Calculated properties

According to r2SCAN+D3(BJ)+SOC, omega-phase Ti has a density of states within about 0.4 eV of the Fermi level of 0.999 states/eV per atom.
At the DFT-r2SCAN level, Pd8ZnIn2 (space group C2/m) shows a density of states within about 0.4 eV of the Fermi level of 0.431 states/eV per atom.
At the DFT (LDA) level, TaTi3C4 (space group Pm-3m) shows a density of states within about 0.4 eV of the Fermi level of 0.267 states/eV per atom.
According to r2SCAN+SOC, MgPt2Ga (space group I4/mmm) has a density of states within about 0.4 eV of the Fermi level of 0.231 states/eV per atom.
At the DFT-r2SCAN level, a Pd atom occupying an Al lattice site in Cr3Si-type Nb3Al (1 out of 16) shows a density of states within about 0.4 eV of the Fermi level of 1.144 states/eV per atom.
At the DFT-PBEsol level, a Cd atom occupying an Au lattice site in La2Ni4AuSb3 (space group P-4m2) (1 out of 4) shows a density of states within about 0.4 eV of the Fermi level of 0.582 states/eV per atom.
According to mBEEF, a neutral H interstitial in Cu6ZnGa (space group P-6m2) (24-atom cell) has a density of states within about 0.4 eV of the Fermi level of 0.272 states/eV per atom.
At the DFT-r2SCAN level, Y5AgSe4 (space group C2/m) shows a density of states within about 0.4 eV of the Fermi level of 0.460 states/eV per atom.
At the HISS level, Cu14ZnIn (space group P4/mmm) shows a density of states within about 0.4 eV of the Fermi level of 0.208 states/eV per atom.
At the DFT-PBEsol level, CaIrInGa2Al (space group Pmma) shows a density of states within about 0.4 eV of the Fermi level of 0.274 states/eV per atom, a shear modulus (Hill average) of 44.24 GPa, a Young's modulus (Hill average) of 112.4 GPa, a Poisson's ratio (Hill average) of 0.271, a longitudinal speed of sound in a polycrystal of 4.342 km/s and a transverse speed of sound in a polycrystal of 2.434 km/s.
At the rev-vdW-DF2 level, ordered HfSe1.75Te0.25 (space group P3m1) shows a density of states within about 0.4 eV of the Fermi level of 0.186 states/eV per atom.
At the DFT-HSE06 level, Ta5Nb6Pd (space group Immm) shows a density of states within about 0.4 eV of the Fermi level of 0.798 states/eV per atom.